DFT results

Compound, Space group, Functional, Remark, ΔH_f [eV/atom]
ordered Cd₀.₅Zn₀.₅In₂O₄, R3m, DFT (r2SCAN), -, -1.7
Pb₅ZnS₃Se₃, R3, DFT (PBEsol), -, -0.4
TiIrMgAl, F4̄3m, DFT (r2SCAN), -, -0.8
W₄Ag, I4/m, DFT-LDA, doubtful: it includes the strain energy of another functional's geometry, 0.5
HfLi3CuZn, R3m, DFT (PBEsol), -, 0.1
ordered Cs₀.₅K₀.₅Se₀.₅S₀.₅, P3m1, DFT (r2SCAN), -, -1.1
ordered Ta₀.₂₅Nb₀.₇₅N, Cmm2, r2SCAN+D3(BJ), doubtful: it includes the strain energy of another functional's geometry, -1.4
BaPdPt₂O₆, Cmmm, r2SCAN+rVV10, -, -1.1